Computed values

Calculations on an Ag_Ge center in rutile germania (charge 0, spin 1/2, about D2h symmetry, nucleus: Ge with 6 O at 1.82 to 1.92 Å, 3.48 Å from the atom with the most spin, mean of 4 alike) with DD-PBE0 on HSE06 geometries yield a nuclear quadrupole coupling constant C_Q of ⁷³Ge of 29.0 MHz and a Voronoi atomic spin population ρ of 0.002 electrons.